DFT results

Task: estimate the PBEsol result for the BaIn₆Pt₄(001) surface [I4̄2m] (thickness t = 5.0 Å).
Answer: surface energy 1.07 J/m²

Q: What does PBEsol give for AsPt₃V₁₂ [Pmmm] (remark: doubtful: the average over energy may be far from the value at the Fermi level itself, and can even change the other way)?
A: The density of states within about 0.4 eV of the Fermi level is 1.121 states/eV per atom.

Q: What does AM05 give for the BiBrSr₄Te₂(100) surface [I4/mmm] (thickness t = 6.6 Å)?
A: The ionization potential is 3.55 eV.

Q: What does r2SCAN give for the hcp Ca(0001) surface [P6₃/mmc] (thickness t = 19.2 Å)?
A: The surface energy is 0.50 J/m².

Task: estimate the PET-OMat-S (machine-learned potential) result for the (10-10) surface of Sc3Pt2Sn3 [P-62m] (19.3 Å film).
Answer: surface energy 1.26 J/m²

Task: estimate the r²SCAN+rVV10 result for Al substituting for Sn in PbSnS3 [Pnma] (1 in 8).
Answer: substitution energy -0.73 eV

Task: estimate the LDA result for ordered Ta₀.₅Nb₀.₅C [P4/mmm] (remark: doubtful: it includes the strain energy of another functional's geometry).
Answer: energy of mixing from NbC and TaC in the Fm-3m structure -1.864 meV/atom

Q: What does SG4 give for the AlSc₂Zn₂(100) surface [P4/mbm] (thickness t = 6.7 Å) (remark: doubtful)?
A: The density of states within about 0.2 eV of the Fermi level is 0.984 states/eV per atom.